Simulation summary

We ran r²SCAN on Ba$_{2}$NiN$_{2}$ (space group I4/mmm) and found that its a-axis length is 4.098 angstrom, its cell length c is 12.77 angstrom, its ρ is 5.598 g/cm3 and its nearest-neighbor distance averaged over all atoms is 2.159 angstrom.
We ran r²SCAN on Ti$_{4}$N$_{3}$ (space group I4/mmm) (at 10 GPa) and found that its relative volume change is -3.714 %.
We ran LDA on Hf$_{3}$SSe$_{3}$Te$_{2}$ (space group Cm) (+1.6% biaxial strain in the (100) plane) and found that its electronic density of states near the Fermi level (within about 0.2 eV) is 0.065 states/eV per atom.
We ran MACE-MPA-0 (machine-learned potential) on P$_{4}$N$_{6}$O (space group Pnnm) and found that its enthalpy of formation is -0.63 eV/atom.
When CdZnGeSe4 (space group I-4) (-4.5% biaxial strain in the (001) plane, other dimensions held) is calculated with HSE06, the calculated smallest valence-to-conduction band gap at the same k-point is 1.992 eV, the E$_{strained}$ − E$_{unstrained}$ is 37.75 meV atom⁻¹ and the average in-plane stress (σ$_{xx}$ + σ$_{yy}$)/2 (tensile > 0) is -5.766 GPa.
We ran PBEsol on In5AlGa2PAs7 (space group Pm) (-4.5% biaxial strain in the (100) plane, other dimensions held) (remark: doubtful: the gap is so narrow that the bands may be inverted) and found that its direction-averaged hole mass m$_{h}$ (harmonic mean) is 0.077 m_e.
We ran vdW-DF-C09 on RbTaCl6 (space group C2/m) and found that its calculated bandgap is 2.20 eV.
When C$_{4}$H$_{5}$N$_{3}$O$_{5}$ (space group P-1) (-2.4% biaxial strain in the (001) plane) is calculated with rVV10 (remark: doubtful), the electron effective mass m* is 4.86 m_e.
We ran HSE06 on ordered Pb$_{3}$Mg$_{2}$Se$_{2}$Te$_{0.5}$S$_{2.5}$ (space group Pm) and found that its calculated bandgap is 0.92 eV.
When HP1-silicon disulfide (-1.2% uniaxial strain along [001]) is calculated with MACE-MPA-0+D3(BJ) (machine-learned potential), the E$_{strained}$ − E$_{unstrained}$ is 0.707 meV atom⁻¹ and the uniaxial stress (+ tensile, − compressive) is -0.798 GPa.
We ran HISS on C$_{6}$FI$_{2}$N$_{3}$O$_{6}$ (space group C2) (at 0.5 GPa) (remark: doubtful) and found that its direction-averaged hole mass m$_{h}$ (harmonic mean) is 8.245 m_e.
When Os$_{2}$BC$_{3}$ (space group Fmm2) is calculated with SCAN+rVV10 (remark: doubtful: it includes the strain energy of another functional's geometry), the enthalpy of formation is 0.53 eV/atom.